Compound, Space group, System, Method, Cell parameter a [Å], c lattice constant [Å], Mean dopant–neighbour distance over the 7 closest atoms [Å], Change in average atomic volume [%]
Co5Ta4Sb5, "I-4, #82", "Fe_Co (7-fold site), 1 in every 10 substituted", r²SCAN, 9.273, 5.919, 2.548, 0.350